Calculated properties

r2SCAN+rVV10 run on α-cristobalite SiO2(101) with 4.9 single silanols per nm², loss peak (mostly the O-H stretch of hydrogen-bonded OH bonded to Si) in the infrared difference spectrum (after less before, reacting groups only, field normal to the surface, 20 cm-1 line width) of the step O-HfCl3* + MeNH2 → O-HfCl2(NHMe)* + HCl (earlier: HfCl4 binds at O-H and loses Cl as HCl), 1.6 nm² cell (remark: such values missed their lab check in r2SCAN+rVV10; the product may have lower forms) finished: wave number (harmonic) = 3634 1/cm
RPBE run on In diffusion along the Σ11 (113)[1-10] symmetric tilt grain boundary in fcc Rh (remark: the same calculation in r2SCAN missed its lab check) finished: Q ∥ [1-10] (incl. any defect formation) = 2.26 eV, Q ∥ [33-2] (incl. any defect formation) = 2.91 eV, activation energy in the easiest direction minus the bulk value = -0.90 eV, activation energy in the easiest direction minus the bulk value, plus the segregation energy = -1.24 eV
r2SCAN on HSE06 geometries run on quartz-type GeO2, S_O defect, charge +1, spin 1/2, about C1 symmetry, nucleus: O with 2 Ge at 1.75 to 1.76 Å, 2.94 Å from the atom with the most spin (remark: a lower, rearranged state exists; in a test radical the isotropic part was over 25% off the all-electron value) finished: isotropic hyperfine interaction with the oxygen-17 nucleus = -25.9 MHz, ¹⁷O anisotropic hfi parameter (A∥ − a)/2 = -7.61 MHz
r2SCAN meta-GGA run on non-crystalline In–Ga–Zn oxide with [In]:[Ga]:[Zn] = 1:4:1, Ga atom (with a share of the trapped electrons; neighbours O at 1.88, 1.90, 2.05 and 2.14 Å; nearest metal Ga at 2.44 Å; 3.93 Å from the defect) at an O vacancy holding one H (charge -1; as H on metal; the missing O was bonded to 1 In, 2 Ga and 1 Zn; nearest metals Ga at 1.7 Å, Zn at 2.1 Å, In at 2.3 Å, Ga at 2.6 Å and Ga at 3.4 Å) (remark: such values missed their lab check; a learned potential made the glass; metals trap two of the electrons, and in HSE06 such forms are almost never as stable as charge +1; includes a lasting rearrangement of the glass) finished: NQCC C_Q for Ga-71 = -25.9 MHz, asymmetry parameter η of the electric field gradient tensor = 0.46
r2SCAN molecular dynamics run on SiC (P63mc), recoiling C atom, 4H polytype, on one of the polytype's inequivalent sites, bonded to 4 Si, 192-atom cell at 0 K, kicked about 3° off the line of one of its bonds, away from that neighbour, 68° from pointing at a bonded neighbour, 112° from the c axis, on a line that passes 1.6 Å from the Si atom 3.2 Å ahead, one trajectory after a recoil of 22.6 eV finished: time to peak potential energy = 71.0 fs, distance of the primary knock-on atom (PKA) from its initial position when the potential energy is highest = 4.94 Å, d_min(C–C) reached in the cell = 1.24 Å, minimum C–Si distance reached in the cell = 1.60 Å, d_min(Si–Si) reached in the cell = 2.40 Å
RPBE ΔSCF on r2SCAN+rVV10 geometries run on bare Ir(111) surface, N atom (bonded to H and 2 C, and to Ir of the surface) of intact adsorbed HNEt2, adsorbed at a surface density of 0.98 × 10¹⁴ per cm² (remark: its lab check passed, but had no case like this) finished: N 1s core-level binding energy relative to E_F (calibrated against one experimental peak) = 399.67 eV
r2SCAN+rVV10 run on shorted capacitor of wurtzite Al0.67Sc0.33N (0001) on Al(111) and under Ru(0001), 8 cation planes thick, ordered alloy with zigzag chains of the rarer cation, fcc Al and hcp Ru strained to fit the film, abrupt single-domain model, polarized toward the top interface (remark: not checked against measurements) finished: mean bulk cation–anion polar displacement along the out-of-plane direction = 0.50 Å
ωB97X-D3(BJ) run on first-order saddle point on the gas-phase ligand-exchange pathway from Ti(CH3)Cl3 + AlCl3 to TiCl4 + Al(CH3)Cl2, via the spin-singlet route finished: breaking Ti–C bond length = 2.08 Å, Ti–C Mayer BO (bond being broken) = 1.03, breaking Al–Cl bond length = 2.10 Å, Al–Cl Mayer BO (bond being broken) = 1.14, length of the developing titanium–chlorine bond = 3.19 Å, forming-bond Ti-Cl Mayer BO = 0.14
HSE06 hybrid DFT run on h-BN (P63/mmc, No. 194), nearest-neighbor C_B–V_N pair, at the measured lattice, charge -1, spin 1/2, about C1 symmetry, nucleus: B with 3 N at 1.46 to 1.56 Å, 3.03 Å from the atom with the most spin (remark: this charge is never the stable one; in a test radical the isotropic part was over 25% off the all-electron value) finished: smallest-magnitude ¹¹B A-tensor principal component = 0.59 MHz, ¹¹B principal hyperfine component A_2 (intermediate in magnitude) = -1.33 MHz, largest-magnitude principal value of the ¹¹B hyperfine tensor = -3.11 MHz, core spin-polarisation contribution to the ¹¹B Fermi contact term = -1.53 MHz
DD-PBE0 on HSE06 geometries run on zircon-type HfO4Si, nearest-neighbor La_Hf–Y_Hf pair, charge 0, spin 1, about C1 symmetry, nucleus: Y with 8 O at 2.19 to 2.60 Å, part of the defect, 5.77 Å from the atom with the most spin (remark: the defect's images may have set the spin's place) finished: net spin within the atom's Voronoi cell = -0.004 electrons
r2SCAN meta-GGA run on amorphous In-Zn oxide (In:Zn = 1:2), O atom (bonded to 3 In and 1 Zn; 3.25 Å from the defect) at interstitial H (charge +1; as a hydroxyl; nearest metals Zn at 2.4 Å, Zn at 2.4 Å, Zn at 2.5 Å, Zn at 2.6 Å and In at 2.8 Å) (remark: such values missed their lab check; a learned potential made the glass) finished: C_Q(¹⁷O) = -2.21 MHz, asymmetry parameter η of the electric field gradient tensor = 0.73
r2SCAN-D4/SMD//B3LYP-D4 with 12 explicit outer waters run on the aqueous equilibrium [Bi(NH3)2(H2O)6]³⁺ + NH3 ⇌ [Bi(NH3)3(H2O)5]³⁺ + H2O (remark: the same calculation in ωB97M-V/SMD missed its lab check; the method's mean absolute error on like measurements is 2.9 log units) finished: log10 of the stability constant at 25 °C = 1.0